DFT results

When FePtNi2 [Pmmm] (ε_biax = -1.2% in the (001) plane) is calculated with EAM (force field), the cell volume per atom is 11.4 Å^3/atom.
When MgZn5Sb4 [P-42m] is calculated with PET-OMat-S (machine-learned potential), the formation energy is 0.06 eV per atom.
When Mg [Im-3m] is calculated with EAM (force field), the stiffness matrix element C11 is 35.30 GPa, the stiffness matrix element C12 is 36.30 GPa and the stiffness matrix element C44 is 29.79 GPa.
When a nanosheet of germanium carbide (uniaxial Δa/a_0 = +1.6%, with a the shortest lattice vector) is calculated with HSEsol, the valence band maximum below the vacuum level is 5.36 eV.
When Mo4S7Se [P3m1] is calculated with GFN1-xTB (tight binding) (remark: doubtful: it relaxed to a cell whose proportions differ from the given one's by over 8%), the theoretical bandgap is 0.47 eV.
When Ge2Si [I-4m2] (+2% biaxial strain in the (001) plane, other dimensions held) is calculated with GFN1-xTB (tight binding), the lowest zone-center optical phonon frequency (negative if imaginary) is 73.48 cm⁻¹.
When CuHfTiBi3 [Pmm2] is calculated with DFT (PBE), the DOS within ~0.2 eV of E_F is 0.703 states/eV per atom.
We ran DFT (r2SCAN) on HfPtGe2 [Pmn21] (ε_biax = +1% in the (001) plane) and found that its DOS within ~0.2 eV of E_F is 0.350 states/eV per atom, its E(ε) − E(0) is 1.955 meV atom⁻¹ and its half-trace of the in-plane stress tensor (compression negative) is 1.827 GPa.